Simulation summary

compound & system & functional & remark & result \\
\hline
interstitial O in amorphous InGaZnO$_{4}$ (cooling rate of 3 × 10¹² K/s) & local structure when q = 0: peroxide unit, O–Ga/O–In = 1.92/2.22 Å for one O and 1.94/2.14 Å for the other & DFT-r2SCAN & a learned potential made the glass; not checked against measurements, and a related check on crystals missed; the RPA puts such levels lower in energy; one site in one model & transition level (-2/0) below E$_{c}$ 0.48 eV \\
amorphous In-Ga-Zn oxide (In:Ga:Zn = 1:4:1) & O atom (bonded to 2 In and 2 Ga; 3.13 Å from the defect) at interstitial H (charge -1; as a hydroxyl; nearest metals Ga at 2.4 Å, Ga at 2.5 Å, Ga at 2.9 Å, In at 3.1 Å and Ga at 3.3 Å) & HSE06 on r2SCAN geometries & such values missed their lab check; a learned potential made the glass; metals trap two of the electrons, and in HSE06 such forms are almost never as stable as charge +1 & ¹⁷O quadrupolar coupling constant C_Q 2.80 MHz \\
monoclinic arsenic telluride & Ru$_{\mathrm{As}}$, at the 4i position with 6 Te nearest neighbours at 2.87 Å on average & DFT-HSE06 & - & nearest-neighbor Ru-Te distance (charge state 0) 2.62 Å; off-center displacement of Ru (charge state 0) 0.16 Å; nearest-neighbor Ru-Te distance (charge state -1) 2.61 Å; off-center displacement of Ru (charge state -1) 0.15 Å \\
cyclo[C(C)CCHCHCH] adsorbed on Rh(111) & - & r2SCAN+rVV10//rev-vdW-DF2 & the same calculation in rev-vdW-DF2 missed its lab check; the slab's lower magnetic state isn't used & E$_{f}$ (vs. CH$_{4}$(g), H$_{2}$(g)) 7.46 eV \\